- H-transfer step from adsorbed CH₃CH₂CH₂CH₂ to the Ru(101̄5) surface, CH₃CH₂CH₂CH₂* → CH₃CH₂CHCH₂* + H*: RPBE//rev-vdW-DF2 (remark: not checked against measurements) reaction energy (each species adsorbed separately) -0.49 eV
- N₂H₄* → 2 NH₂* on Br-precovered Mo(110) (3.6 Br/nm²), 1.12 nm² cell: r2SCAN+rVV10//rev-vdW-DF2 (remark: not checked against measurements) reaction energy (each species adsorbed separately) -2.69 eV